r2SCAN+rVV10 predicts that trigonal Th2AsON in P3m1 has an energy of formation of -2.57 eV/atom. r2SCAN+U gives orthorhombic MnFeRuO6 in Pmn21 an energy of formation of -1.52 eV/atom. r2SCAN meta-GGA predicts that orthorhombic Sr2ZrSe4 in Pnma has an energy of formation of -1.97 eV/atom. r2SCAN meta-GGA predicts that LiV2C21S4 in P1 has an energy of formation of -0.28 eV/atom. r2SCAN+rVV10 predicts that orthorhombic YC in Pbam has an energy of formation of -0.47 eV/atom. r2SCAN+U gives Mn2IrO6 in P-31m an energy of formation of -1.53 eV/atom. r2SCAN+rVV10 gives rhombohedral MoTe in R-3 an energy of formation of -0.25 eV/atom. r2SCAN meta-GGA gives monoclinic ZrTaN3 in Cm an energy of formation of -1.48 eV/atom. r2SCAN meta-GGA gives CsAgBr2 in Cmcm an energy of formation of -1.26 eV/atom. r2SCAN meta-GGA predicts that spinel Co3Se4 in Fd-3m has an energy of formation of -0.34 eV/atom. As measured, Co0.75Se (alloy, γ) has a formation enthalpy of -71.4 kJ/mol (873 K result recalculated to 298 K with estimated heat capacity, isopiestic vapour pressure). r2SCAN meta-GGA gives orthorhombic Hf6V2Ge in Amm2 an energy of formation of -0.15 eV/atom. r2SCAN meta-GGA gives ZnGa2SiAs4 in I-42m an energy of formation of -0.37 eV/atom.